Computed values

Compound  Symmetry  System  Functional  Result
CN2OS2  P212121  -  N12-SX  computed smallest direct gap 3.470 eV; median energy of the optical transitions 7.467 eV
NaIBr2  R-3m  -  PBEsol+SOC  computed smallest direct gap 1.034 eV
barium aluminum hafnium oxide (BaAl2HfO6)  I-42m  -  r2SCAN meta-GGA  computed smallest direct gap 3.890 eV
ordered CdS0.75Se0.25  Pm  [100]–[001] shear strain: +3%  DFT (PBEsol)  computed smallest direct gap 0.842 eV